A V_Si-F_i pair in 4H-SiC (P63mc, no. 186) (4H polytype, charge 0, spin 3/2, on the hexagonal site of Si, about Cs symmetry, nucleus: C with 4 Si at 1.87 to 1.89 Å, 2.87 Å from the atom with the most spin, mean of 3 alike) was studied in DFT-HSE06 (remark: a state with opposed spins is lower; not HSE06's ground state), where its smallest-magnitude principal value of the ¹³C hyperfine tensor equals 4.90 MHz, its middle principal component of the carbon-13 HFC tensor (ordered by magnitude) equals 4.99 MHz, its largest-magnitude principal component of the carbon-13 HFC tensor equals 8.92 MHz and its part of the ¹³C hyperfine constant a_iso due to core-electron spin polarization equals -1.19 MHz.